{"formula": "clean (110) surface of NiAl", "case": "surface Al atom (bonded to 6 Ni and 4 Al, and to Ga of the adsorbate; level with the adsorbate-free surface's top heavy atom) beside reacted GaEt3 (split into C4H10Ga (on Al and Ni) and C2H5 (on Al and Ni)), adsorbate coverage of 1.08 per nm²", "xc": "PBEsol ΔSCF on r2SCAN+rVV10 geometries", "remark": "its lab check passed, but had no case like this; other products may be lower", "Al 2p3/2 binding energy shift relative to the substrate peak [eV]": 0.10}